{"compound": "OH-terminated amorphous InGaZnO4 (6.9 OH nm⁻²)", "system": "surface O atom (bonded to Ga, and to Mo of the adsorbate; 1.3 Å below the adsorbate-free surface's top heavy atom; one of 2 alike) beside the adsorbed product of the step O-H* + O-MoF5* → (O)2MoF4* + HF (earlier: MoF6 binds at O-H and loses F as HF), coverage 0.86 per nm²", "method": "r2SCAN+rVV10", "remark": "one small patch, and a learned potential made the glass; the surface is metastable, as it has a lower form; the product may have lower forms", "bond length O-Ga [Å]": 2.08, "bond length O-Mo (to the adsorbate) [Å]": 1.74}
{"compound": "hydroxylated β-Ga2O3(010), with 5.8 terminal OH and 5.8 bridging OH per nm²", "system": "surface O atom (bonded to Ga, and to Hf of the adsorbate; 0.1 Å below the adsorbate-free surface's top heavy atom) beside reacted HfCp(NMe2)3 (turned into C11H25HfN3 (with H2 from the slab, on O)), coverage 0.73 per nm²", "method": "r2SCAN+rVV10", "remark": "other products may be lower", "bond length O-Ga [Å]": 1.86, "bond length O-Hf (to the adsorbate) [Å]": 1.94}